DFT results

monoclinic (P21/c) Hf0.5Zr0.5O2 with Mo on 12.5% of the cation sites and compensating vacancies on 6.25% of the cation sites, stress-free, one quasi-random Zr14Hf12Mo4O64 cell by r2SCAN+rVV10 (remark: not checked against measurements) → energy relative to the polar o-phase (Pca2_1) -71.7 meV per formula unit
O-deficient, Sm-doped monoclinic Hf0.5Zr0.5O2 (P21/c), 12.5% of cation sites holding Sm and 3.12% of O sites empty for charge neutrality, fully relaxed, single Hf14Zr14Sm4O62 SQS by DFT (PBEsol) (remark: not checked against measurements; the polar phase is strongly distorted) → energy relative to the polar o-phase (Pca2_1) -24.6 meV per formula unit
yttrium-doped HfO2, antipolar orthorhombic phase (Pbca), 18.8% of cation sites doped, 4.69% of oxygen sites vacant as compensation, fully relaxed, single Hf26Y6O61 SQS by HSE06 on r2SCAN+rVV10 geometries (remark: not checked against measurements; the polar phase is strongly distorted; a more distorted form of the stress-free antipolar phase is lower) → energy relative to the polar o-phase (Pca2_1) 4.7 meV per formula unit
boron-doped Hf0.5Zr0.5O2, antipolar orthorhombic phase (Pbca), 12.5% of cation sites doped, 3.12% of oxygen sites vacant as compensation, fully relaxed, single Hf14Zr14B4O62 SQS by DFT (PBEsol) (remark: not checked against measurements) → energy relative to the polar o-phase (Pca2_1) -4.5 meV per formula unit
monoclinic (P21/c) ZrO2 with La on 6.25% of the cation sites, Ge on 3.12% of the cation sites and compensating vacancies on 1.56% of the O sites, stress-free, one quasi-random Zr29La2GeO63 cell by DFT (r2SCAN) (remark: not checked against measurements) → energy relative to the polar o-phase (Pca2_1) -29.9 meV per formula unit
antipolar orthorhombic Hf0.5Zr0.5O2 (Pbca) with 12.5 cat.% Gd, 6.25 cat.% Ti and charge-compensating oxygen vacancies (3.12% of O sites), fully relaxed, single Hf13Zr13Gd4Ti2O62 SQS by HSE06 on r2SCAN+rVV10 geometries (remark: not checked against measurements; the polar phase is strongly distorted) → energy relative to the polar o-phase (Pca2_1) -2.0 meV per formula unit
O-deficient, Sr-doped monoclinic ZrO2 (P21/c), 3.12% of cation sites holding Sr and 1.56% of O sites empty for charge neutrality, fully relaxed, single Zr31SrO63 SQS by DFT (r2SCAN) (remark: not checked against measurements) → energy relative to the polar o-phase (Pca2_1) -38.0 meV per formula unit
vacancy-compensated Pbcn-HfO2 containing 6.25 at.% Al and 3.12 at.% Ce on a cation basis with 1.56% of its O sites empty, fully relaxed, single Hf29Al2CeO63 SQS by r2SCAN+rVV10 (remark: not checked against measurements) → energy relative to the polar o-phase (Pca2_1) 55.7 meV per formula unit
antimony-doped Hf0.5Zr0.5O2, antipolar orthorhombic phase (Pbca), 12.5% of cation sites doped, 3.12% of oxygen sites vacant as compensation, fully relaxed, single Hf14Zr14Sb4O62 SQS by HSE06 on r2SCAN+rVV10 geometries (remark: not checked against measurements) → energy relative to the polar o-phase (Pca2_1) 23.5 meV per formula unit
cobalt-doped ZrO2, antipolar orthorhombic phase (Pbca), 3.12% of cation sites doped, 1.56% of oxygen sites vacant as compensation, fully relaxed, single Zr31CoO63 SQS by DFT (PBEsol) (remark: not checked against measurements) → energy relative to the polar o-phase (Pca2_1) -8.0 meV per formula unit
ZrO2 + 12.5 at.% Y + 6.25 at.% Mo (cation basis), orthorhombic Pbca, antipolar, fully relaxed, single Zr26Y4Mo2O64 SQS by DFT (r2SCAN) (remark: not checked against measurements) → energy relative to the polar o-phase (Pca2_1) 1.9 meV per formula unit
m-phase ZrO2 (P21/c) containing lutetium at 6.25% and niobium at 6.25% of all cations, fully relaxed, single Zr28Lu2Nb2O64 SQS by DFT (r2SCAN) (remark: not checked against measurements) → energy relative to the polar o-phase (Pca2_1) -46.1 meV per formula unit
tetragonal HfO2:Y,Nb (P42/nmc, 3.12% Y and 3.12% Nb relative to all cations), fully relaxed, single Hf30YNbO64 SQS by r2SCAN+rVV10 (remark: this method missed its lab check) → energy relative to the polar o-phase (Pca2_1) 68.4 meV per formula unit
non-polar orthorhombic (Pbcn) HfO2 with Ce on 12.5% of the cation sites, with the dopants filling adjacent cation planes in turn, normal to the polar phase's c axis, Hf28Ce4O64 cell at its equilibrium lattice parameters by HSE06 on r2SCAN+rVV10 geometries (remark: not checked against measurements) → energy relative to the polar o-phase (Pca2_1) 2.9 meV per formula unit
O-deficient, Yb-doped monoclinic ZrO2 (P21/c), 6.25% of cation sites holding Yb and 1.56% of O sites empty for charge neutrality, fully relaxed, single Zr30Yb2O63 SQS by DFT-LDA (remark: not checked against measurements) → energy relative to the polar o-phase (Pca2_1) -33.0 meV per formula unit
Pbcn-Hf0.5Zr0.5O2 containing 12.5 at.% Nb (cation basis) and 6.25 at.% N (anion basis), fully relaxed, single Hf14Zr14Nb4O60N4 SQS by DFT (r2SCAN) (remark: not checked against measurements) → energy relative to the polar o-phase (Pca2_1) 30.4 meV per formula unit
antipolar orthorhombic (Pbca) Hf0.5Zr0.5O2 with Y on 12.5% of the cation sites and Ta on 12.5% of the cation sites, stress-free, one quasi-random Hf12Zr12Y4Ta4O64 cell by DFT (r2SCAN) (remark: not checked against measurements) → energy relative to the polar o-phase (Pca2_1) -10.3 meV per formula unit
erbium-doped HfO2, antipolar orthorhombic phase (Pbca), 12.5% of cation sites doped, 3.12% of oxygen sites vacant as compensation, fully relaxed, single Hf28Er4O62 SQS by DFT (r2SCAN) (remark: not checked against measurements) → energy relative to the polar o-phase (Pca2_1) -3.3 meV per formula unit
cadmium-doped HfO2, antipolar orthorhombic phase (Pbca), 6.25% of cation sites doped, 3.12% of oxygen sites vacant as compensation, fully relaxed, single Hf30Cd2O62 SQS by HSE06 on r2SCAN+rVV10 geometries (remark: not checked against measurements) → energy relative to the polar o-phase (Pca2_1) -16.8 meV per formula unit
t-ZrO2:Cr (P42/nmc) with 6.25% Cr on the cation sublattice and 1.56% charge-compensating V_O on the O sublattice, fully relaxed, single Zr30Cr2O63 SQS by DFT (r2SCAN) (remark: the same calculation in r2SCAN+rVV10 missed its lab check) → energy relative to the polar o-phase (Pca2_1) 26.3 meV per formula unit
tetragonal (P42/nmc) HfO2 with Ca on 3.12% of the cation sites and compensating vacancies on 1.56% of the O sites, stress-free, one quasi-random Hf31CaO63 cell by DFT-LDA (remark: the same calculation in r2SCAN+rVV10 missed its lab check) → energy relative to the polar o-phase (Pca2_1) 45.5 meV per formula unit
Hf0.5Zr0.5O2 in the monoclinic P21/c phase with cation-site fractions of 12.5% Gd and 6.25% Ce and a compensating O-site vacancy fraction of 3.12%, fully relaxed, single Hf13Zr13Gd4Ce2O62 SQS by DFT (r2SCAN) (remark: not checked against measurements; the polar phase is strongly distorted; a more distorted form of the stress-free polar phase is lower) → energy relative to the polar o-phase (Pca2_1) -7.9 meV per formula unit
Ce-doped orthorhombic Pbcn HfO2 with 12.5% of cation sites doped, fully relaxed, single Hf28Ce4O64 SQS by r2SCAN+rVV10 (remark: not checked against measurements) → energy relative to the polar o-phase (Pca2_1) 63.0 meV per formula unit
Pbcn-phase HfO2 with La and Nb substituting 3.12% and 3.12% of the cations, respectively, fully relaxed, single Hf30LaNbO64 SQS by r2SCAN+rVV10 (remark: not checked against measurements) → energy relative to the polar o-phase (Pca2_1) 56.0 meV per formula unit